First-principles data

| Crystal | Case | Theory | Remark | Segregation energy from a substitutional site in bulk NiSi (negative if bound) [eV] |
|---|---|---|---|---|
| Sn substituting for Si at the (110) twin boundary in MnP-type NiSi | substituting for Si 3.3 Å from the boundary plane, one solute atom per 0.68 nm² | r2SCAN meta-GGA | not checked against measurements | 0.07 |
| S substituting for Si at the coincidence interface of Pnma NiSi(010) with two sheets of graphene | substituting for Si 1.1 Å from the interface plane, one solute atom per 1.13 nm², matched at 4:21 surface cells, rotated by 12.6°, graphene strained by 2.4% and 1% | r²SCAN+rVV10 | not checked against measurements; an idealized interface, with no sites tried inside the graphene; the solute relaxes over 1 Å off that site | -1.97 |